Computed values

Within PBE, Mg14SiBi (Amm2) (+0.75% biaxial strain in the (001) plane) is found to have a largest Mg–ligand distance in the first coordination shell of 3.379 Å and an out-of-plane strain ε⊥ for the (001) orientation of -0.545 %.
MgZn4SeTe4 (No. 44) (uniaxially strained by +1.2% along [001]) was studied in PBE, where its largest Mg–ligand distance in the first coordination shell equals 2.791 Å and its mean transverse strain ε_trans equals -0.422 %.
Within PBE, BaCaMg2Zn2 (No. 38) (ε_biax = -1% in the (100) plane) is found to have a largest Mg–ligand distance in the first coordination shell of 3.617 Å and an out-of-plane strain ε⊥ for the (100) orientation of 0.616 %.
MgZn5O6 (No. 8) (uniaxially strained by -2.4% along [100]) was studied in PBE, where its largest Mg–ligand distance in the first coordination shell equals 1.993 Å and its mean transverse strain ε_trans equals 0.824 %.
MgZnO2 (Pmc21) (+1% uniaxial strain along [100]) was studied in r²SCAN, where its largest Mg–ligand distance in the first coordination shell equals 1.979 Å and its mean transverse strain ε_trans equals -0.371 %.
MgCoO2 (No. 47) (ε_biax = +1% in the (100) plane) was studied in LDA, where its largest Mg–ligand distance in the first coordination shell equals 2.099 Å and its out-of-plane strain ε⊥ for the (100) orientation equals -0.744 %.